DFT results

Formula; System; Functional; Remark; d(O–Si) [Å]; O–Ga bond length to the adsorbate [Å]
dried amorphous SiO2, with strained, exposed Si and 1.4 free OH per nm²; "surface O atom (bonded to Si, and to Ga of the adsorbate; 0.8 Å below the adsorbate-free surface's top heavy atom) beside reacted GaEt3 (split into C4H10Ga (on O) and C2H5 (on Si)), coverage 0.69 per nm²"; r2SCAN+rVV10; "one small patch, and a learned potential made the glass; the surface is metastable, as it has a lower form; other products may be lower"; 1.59; 1.83